Calculated properties

Calculations on an O atom (bonded to 3 In and 1 Zn; 3.68 Å from the defect) at interstitial H (charge -1; as a hydroxyl; nearest metals Ga at 2.3 Å, Zn at 2.5 Å, Zn at 2.6 Å, In at 3.0 Å and Zn at 3.1 Å) in amorphous InGaZnO4 (cooled at 3 K/ps) with r2SCAN meta-GGA (remark: not checked against measurements; a learned potential made the glass; it may ionize in a larger cell; metals trap two of the electrons, and in HSE06 such forms are almost never as stable as charge +1; without the cell's charged background, about 0.2 eV higher per unit of positive charge; with the core hole its sign may differ) yield an initial-state ΔBE(O 1s) vs. the O mean in the defect-free film of -0.29 eV and a change in the atom's initial-state O 1s binding energy on introducing the defect of -0.12 eV.